{"formula": "Ni5Co2SiGe3", "sg": "P3m1", "case": "+3.6% [1-100]/[11-20] shear strain", "xc": "DFT (r2SCAN)", "mean nearest-neighbor separation [Å]": 2.312, "shortest Co–neighbor distance in the first coordination shell [Å]": 2.245, "longest Co bond length in the first coordination shell [Å]": 2.678}
{"formula": "FeNi2Ga", "sg": "P4/mmm", "xc": "DFT-PBEsol", "orbital magnetic moment of the most magnetic element [μB]": 0.087}
{"formula": "Ca2CoPtN", "sg": "P4/mmm", "xc": "PET-OMat-S (machine-learned potential)", "volume per atom [Å³ per atom]": 17.6}
{"formula": "MgNi4Ga3", "sg": "R-3m", "xc": "r2SCAN-L", "remark": "doubtful: it includes the strain energy of another functional's geometry", "formation energy from the elements [eV/atom]": -0.35}